Within HSE06 on r²SCAN geometries, an O atom (bonded to 2 In and 1 Zn at 1.95 to 2.11 Å) in melt-quenched amorphous InGaZnO₄ (quench rate 270 K/ps) (quenched structure 5, no defects) (remark: such values missed their lab check; a learned potential made the glass) is found to have a nuclear quadrupole coupling constant C_Q of ¹⁷O of 4.96 MHz.